First-principles data

Q: What does r2SCAN + spin-orbit coupling give for PbThF6 (space group P2/c)?
A: The valence-band spin splitting is 0.00 meV, the spin-splitting coefficient αVB is 0.00 eV Å, the spin splitting of the conduction band is 0.00 meV and the conduction-band spin-splitting constant α is 0.00 eV Å.

Task: estimate the r2SCAN + spin-orbit coupling result for C₁₂H₈N₂O₄Pd (space group P2₁/c).
Answer: valence-band spin splitting 0.00 meV, spin-splitting coefficient αVB 0.00 eV Å, spin splitting of the conduction band 0.00 meV and conduction-band spin-splitting constant α 0.00 eV Å

Q: What does r2SCAN + spin-orbit coupling give for Sc2(TeO3)3 (space group P63/m)?
A: The valence-band spin splitting is 0.00 meV, the spin-splitting coefficient αVB is 0.00 eV Å, the spin splitting of the conduction band is 0.00 meV and the conduction-band spin-splitting constant α is 0.00 eV Å.

Task: estimate the r2SCAN + spin-orbit coupling result for Sr₃PdGa₁₀O₂₀ (space group C2/m).
Answer: valence-band spin splitting 0.00 meV, spin-splitting coefficient αVB 0.00 eV Å, spin splitting of the conduction band 0.00 meV and conduction-band spin-splitting constant α 0.00 eV Å

Q: What does r2SCAN + spin-orbit coupling give for Pb₄LaSb₃O₁₃ (space group R3m)?
A: The valence-band spin splitting is 32 meV, the spin splitting of the conduction band is 0.00 meV and the conduction-band spin-splitting constant α is 0.08 eV Å.

Q: What does r2SCAN + spin-orbit coupling give for SrAg₂PdF₆ (space group P2₁/c)?
A: The valence-band spin splitting is 0.00 meV, the spin-splitting coefficient αVB is 0.00 eV Å, the spin splitting of the conduction band is 0.00 meV and the conduction-band spin-splitting constant α is 0.00 eV Å.

Task: estimate the r2SCAN + spin-orbit coupling result for C₁₃H₉NO₃ (space group P1̄).
Answer: valence-band spin splitting 0.00 meV, spin-splitting coefficient αVB 0.00 eV Å, spin splitting of the conduction band 0.00 meV and conduction-band spin-splitting constant α 0.00 eV Å

Task: estimate the r2SCAN + spin-orbit coupling result for Li₃RhH₄ (space group Cmcm).
Answer: valence-band spin splitting 0.00 meV, spin-splitting coefficient αVB 0.00 eV Å, spin splitting of the conduction band 0.00 meV and conduction-band spin-splitting constant α 0.00 eV Å

Q: What does r2SCAN + spin-orbit coupling give for C₂H₇IN₆ (space group Pna2₁)?
A: The valence-band spin splitting is 17 meV, the spin-splitting coefficient αVB is 0.13 eV Å and the spin splitting of the conduction band is 0.00 meV.

Task: estimate the r2SCAN + spin-orbit coupling result for MgH₁₀As₄O₁₆ (space group P1̄).
Answer: valence-band spin splitting 0.00 meV, spin-splitting coefficient αVB 0.00 eV Å, spin splitting of the conduction band 0.00 meV and conduction-band spin-splitting constant α 0.00 eV Å

Task: estimate the r2SCAN + spin-orbit coupling result for Cu₆NbVSe₈ (space group P4̄2m).
Answer: valence-band spin splitting 0.00 meV and spin splitting of the conduction band 0.00 meV

Q: What does r2SCAN + spin-orbit coupling give for CsLiUF₈ (space group I4̄)?
A: The valence-band spin splitting is 33 meV, the spin-splitting coefficient αVB is 0.14 eV Å and the spin splitting of the conduction band is 14 meV.

Task: estimate the r2SCAN + spin-orbit coupling result for CaY2Si2S8 (space group Cc).
Answer: valence-band spin splitting 20 meV and spin splitting of the conduction band 1 meV

Q: What does r2SCAN + spin-orbit coupling give for AgTa₃O₈ (space group Ibam)?
A: The valence-band spin splitting is 0.00 meV, the spin-splitting coefficient αVB is 0.00 eV Å, the spin splitting of the conduction band is 0.00 meV and the conduction-band spin-splitting constant α is 0.00 eV Å.

Task: estimate the r2SCAN + spin-orbit coupling result for AlPNCl₅ (space group P1̄).
Answer: valence-band spin splitting 0.00 meV, spin-splitting coefficient αVB 0.00 eV Å, spin splitting of the conduction band 0.00 meV and conduction-band spin-splitting constant α 0.00 eV Å

Task: estimate the r2SCAN + spin-orbit coupling result for Rb₄K₃LiBr₈ (space group R3̄m).
Answer: valence-band spin splitting 0.00 meV, spin-splitting coefficient αVB 0.00 eV Å, spin splitting of the conduction band 0.00 meV and conduction-band spin-splitting constant α 0.00 eV Å

Q: What does r2SCAN + spin-orbit coupling give for LiTlSrF₆ (space group P312)?
A: The valence-band spin splitting is 12 meV and the spin splitting of the conduction band is 0.00 meV.

Q: What does r2SCAN + spin-orbit coupling give for Ca3GaN3 (space group Cmce)?
A: The valence-band spin splitting is 0.00 meV, the spin-splitting coefficient αVB is 0.00 eV Å, the spin splitting of the conduction band is 0.00 meV and the conduction-band spin-splitting constant α is 0.00 eV Å.

Q: What does r2SCAN + spin-orbit coupling give for Na4PoS (space group I41/amd)?
A: The valence-band spin splitting is 0.00 meV, the spin-splitting coefficient αVB is 0.00 eV Å, the spin splitting of the conduction band is 0.00 meV and the conduction-band spin-splitting constant α is 0.00 eV Å.

Q: What does r2SCAN + spin-orbit coupling give for CoAsO4 (space group Imma)?
A: The valence-band spin splitting is 0.00 meV, the spin-splitting coefficient αVB is 0.00 eV Å, the spin splitting of the conduction band is 0.00 meV and the conduction-band spin-splitting constant α is 0.00 eV Å.

Task: estimate the r2SCAN + spin-orbit coupling result for K₂Pt(NO₂)₃Cl₃ (space group P2₁/m).
Answer: valence-band spin splitting 0.00 meV, spin-splitting coefficient αVB 0.00 eV Å, spin splitting of the conduction band 0.00 meV and conduction-band spin-splitting constant α 0.00 eV Å

Task: estimate the r2SCAN + spin-orbit coupling result for SrBiO₃ (space group C2/m).
Answer: valence-band spin splitting 0.00 meV, spin-splitting coefficient αVB 0.00 eV Å, spin splitting of the conduction band 0.00 meV and conduction-band spin-splitting constant α 0.00 eV Å

Task: estimate the r2SCAN + spin-orbit coupling result for LiIn₂AsO₆ (space group R3).
Answer: valence-band spin splitting 7 meV and spin splitting of the conduction band 0.00 meV

Task: estimate the r2SCAN + spin-orbit coupling result for C₈H₁₁Cl₂O₂PPd (space group P1̄).
Answer: valence-band spin splitting 0.00 meV, spin-splitting coefficient αVB 0.00 eV Å, spin splitting of the conduction band 0.00 meV and conduction-band spin-splitting constant α 0.00 eV Å